Calculated properties

| formula | symmetry | system | method | result |
|---|---|---|---|---|
| orthorhombic ZrWGe2Si2 | Amm2 | - | PET-OMAD-S (machine-learned potential) | heat of formation -0.3 eV atom⁻¹ |
| BiSbSe3 | - | 2D slab, two layers, parallel, Se over Se | PBE+D3(BJ) | theoretical minimum direct band gap 0.656 eV |
| tetragonal Ga2PSb | P-4m2 | - | DFT-PBEsol | theoretical band-gap energy 0.0 eV |
| tetragonal BaPbSn2O6 | P4/mmm | - | DFT-r2SCAN | cell volume per atom 14 Å³ per atom |